Calculated properties

layered hexagonal (held flat) AlN with Zn on 16.7% of the cation sites and Hf on 16.7% of the cation sites, clamped to the wurtzite phase's (0001) plane at +2% biaxial strain, one quasi-random Al32Zn8Hf8N48 cell / HSE06 on r2SCAN+rVV10 geometries (remark: not checked against measurements) / highest occupied eigenvalue with the wurtzite film's set to zero (anion alignment) 0.76 eV / energy of the lowest unoccupied state measured from the wurtzite film's, with the anions as the common reference -0.54 eV